Calculated properties

We ran transition-state theory on optB88-vdW//r²SCAN+rVV10 on the reaction Hf(OiPr)4 → C12H27HfO4* + H* (by C-H scission; Hf(OiPr)4 = tetraisopropoxohafnium) at a full inhibitor layer of aniline (bound by aniline → C6H6N* + ½ H2; 1.9 per nm²) on bare Ru(0001) surface (lateral cell area 1.57 nm², under 10 Pa of gas) (remark: not checked against measurements; an unconfirmed saddle; with estimated vibrations) and found that its Ea(from adsorbed state, 250 °C) in the Arrhenius rate law is 1.04 eV, its log10 of the rate constant from the adsorbed state in s⁻¹ at 250 °C is 3.1, its log10 of the backward rate constant (s⁻¹) at 250 °C is 8.5 and its log10 of the reaction probability at 250 °C is 0.0.

We ran HSE06 on the Al interstitial in carbon [Fd3̄m] (remark: a lower state may be missing; this method missed its lab check) and found that its upper limit of the stable charge-state range is 3 e and its minimum stable charge q_min is -2 e.

When an O atom (bonded to 3 In and 1 Zn at 1.99 to 2.63 Å) in amorphous mixed oxide of indium, gallium and zinc in the atomic proportions 10:1:1 (pristine, quenched model 4) is calculated with r²SCAN with semicore states (remark: such values missed their lab check; a learned potential made the glass), the ¹⁷O QCC (C_Q) is 3.48 MHz.

We ran ωB97M-V/SMD//B3LYP-D4 with no outer waters on aqueous [Sr(H2PO4)(H2O)7]⁺ (square antiprismatic, singlet, ligand bound by 1 phosphoryl O, protonated at phosphoryl O ×2; ligand, in any protonation state: phosphate) and found that its intrinsic atomic orbital partial charge on strontium is 1.78 e, its Σq_IAO over the H₂PO₄ ligand is -0.96 e, its ⟨q_IAO⟩ of the H₂O ligands is 0.02 e and its most positive IAO partial charge among the hydrogen atoms is 0.432 e.

When a Zn atom (bonded to 4 O; 3.44 Å from the defect) at interstitial H (charge -1; as H on metal; nearest metals Zn at 1.6 Å, Zn at 1.7 Å, In at 3.3 Å, Zn at 3.4 Å and Zn at 3.4 Å) in a-InGaZnO₄ at a low density of 5.24 g/cm³ is calculated with r2SCAN (remark: not checked against measurements; a learned potential made the glass; usually not the lowest form at this charge; without the cell's charged background, about 0.2 eV higher per unit of positive charge; with the core hole its sign may differ), the initial-state contribution to the Zn 1s binding energy shift from the average over Zn atoms in the defect-free film is 0.05 eV and the initial-state chemical shift of the Zn 1s XPS binding energy from the same atom's defect-free value is -0.05 eV.

We ran transition-state theory on optB88-vdW//r²SCAN+rVV10 on the reaction C-H* + RuO4 → C-(RuO4·H)* at a full inhibitor layer of HCOOH (bound by HCOOH + OH* → CHO2* + H2O; 1.4 per nm²) on methyl-functionalized amorphous SiO₂ (model of SiOCH) with 2.8 Si-CH₃/nm² and 1.4 OH/nm² (lateral cell area 1.45 nm², under 10 Pa of gas) (remark: not checked against measurements; one patch of a glass that a learned potential made; the slab may have a lower form; with estimated vibrations) and found that its log10 of the rate constant from the adsorbed state in s⁻¹ at 250 °C is -0.3.

When V_C near the 4H-SiC/SiO₂ interface, SiO₂ on both polar faces (6.4 Å into the 4H-SiC from interface 1, the Si face, (0001), of 4H-SiC against SiO2, at a site bonded to 4 Si, Fermi level at the VBM of 4H-SiC, against graphite) is calculated with r2SCAN (remark: one site in one model; not checked against measurements), the ΔEf, charge state +2 is 2.37 eV, the ΔEf, charge state +1 is 3.48 eV, the ΔEf, charge state 0 is 4.82 eV, the ΔEf, charge state -1 is 7.04 eV and the ΔEf, charge state -2 is 9.39 eV.

When an interstitial carbon impurity at the asymmetric Σ75 (3 4̄ 0)/(2 1̄1 10) grain boundary with 52.2° misorientation in RuAl (CsCl structure) (MLIP stability rank 113/125 (rank 1 most stable), solute coverage 0.75 atoms/nm²) is calculated with LAK + Landauer transport (remark: the same calculation in r2SCAN missed its lab check on pure metals' clean boundaries), the increase in resistance-area product over the clean boundary is 0.275 fΩ m², the ASR (area-specific resistance) is 1.69 fΩ m², the 1 − T̄ for electrons incident from the (3 4̄ 0) grain (T̄ = mean transmission probability) is 69.5 %, the 1 − T̄ for electrons incident from the (2 1̄1 10) grain (T̄ = mean transmission probability) is 69.7 % and the area-normalized Landauer conductance is 0.4123 ×10¹⁵ S/m².

We ran HSE06 on interstitial F next to interstitial H in monoclinic HfO2 [P21/c] (charge +1, spin 1/2, about C1 symmetry, nucleus: O with 1 F at 2.12 Å, 3 Hf at 2.17 to 2.22 Å and 1 O at 2.23 Å, with the most spin) and found that its ¹⁷O isotropic hyperfine coupling constant is -65.7 MHz, its ¹⁷O dipolar hyperfine coupling T (A∥ = a_iso + 2T) is -115 MHz, its eQV_zz/h at the ¹⁷O nucleus is -11.4 MHz, its asymmetry parameter η is 0.20, its N↑ − N↓ in the atom's Voronoi cell is 0.714 electrons and its integrated s spin density inside the atomic PAW sphere is 0.013 electrons.

We ran transition-state theory on PBE0-D3(BJ) on the gas-phase reaction W(OiPr)6 + H2O → W(OH)(OiPr)5 + iPrOH (remark: not checked against measurements; the barrier from the reactants' complex may be much higher) and found that its log10(k_obs/s⁻¹) under pseudo-first-order conditions, 100 Pa co-reactant, 200 °C is -8.4, its log10(k_obs/s⁻¹) under pseudo-first-order conditions, 100 Pa co-reactant, 300 °C is -6.6 and its log10(k_obs/s⁻¹) under pseudo-first-order conditions, 100 Pa co-reactant, 400 °C is -5.3.

We ran optB86b-vdW on a bilayer of WSSe (S-W-Se from the bottom) on WSe2 in AbA AcA stacking (stacking notation starts at the bottom, capitals mark anions, common in-plane lattice imposed on the layers) (remark: not checked against measurements) and found that its electrostatic potential step Δφ across the slab (vacuum above minus below) is 671.7 mV.

We ran PBEsol on perovskite SrTiO₃ with 1 substitutional Mg_Ti and 1 V_O in 8 formula units (most stable configuration found, fully relaxed, P1 symmetry, pseudocubic a ≤ b ≤ c) (remark: not checked against measurements) and found that its lattice constant a is 3.884 Å, its b-axis length is 3.894 Å, its lattice constant c is 3.907 Å, its Vf.u. is 59.10 Å^3 and its average cation–anion–cation bond angle between linked octahedra is 171.2 °.